DFT results

[GFN1-xTB (tight binding)] C5Ge3Si2 in Cm: V/N = 12.1 Å³ per atom